Computed values

Task: estimate the DFT (r2SCAN) result for ScHfCN (space group R3m, #160).
Answer: net spin moment 0.00 μB per atom

Q: What does r2SCANh give for Be16GeSi15As32 (space group I-4, #82)?
A: The net spin moment is 0.00 μB per atom.

Q: What does r2SCAN+rVV10 give for Li2MgZrO4 (space group Imm2, #44)?
A: The net spin moment is 0.00 μB per atom.

Task: estimate the HSEsol result for In3AlP4 (space group P-43m, #215).
Answer: net spin moment 0.00 μB per atom

Q: What does optB86b-vdW give for SbSe2 (space group C2/m)?
A: The net spin moment is 0.00 μB per atom.

Task: estimate the DFT (r2SCAN) result for Ti5Cu (space group Cmmm, #65).
Answer: net spin moment 0.00 μB per atom

Task: estimate the r2SCAN+rVV10 result for HfIn (space group P4/mmm, #123).
Answer: net spin moment 0.00 μB per atom

Q: What does DFT (r2SCAN) give for Ni2ZnSi2 (space group P-3m1, #164)?
A: The net spin moment is 0.00 μB per atom.

Q: What does vdW-DF-cx give for hexagonal Sb2Te (space group P-3m1)?
A: The net spin moment is 0.00 μB per atom.

Q: What does hybrid DFT (HSE06) give for Mg2GaAsN4 (space group Pmn21, #31)?
A: The net spin moment is 0.00 μB per atom.

Q: What does DFT (r2SCAN) give for AuV47N24 (space group Cm, #8)?
A: The net spin moment is 0.00 μB per atom.

Task: estimate the DFT (r2SCAN) result for Ti2ZnN (space group P63/mmc).
Answer: net spin moment 0.00 μB per atom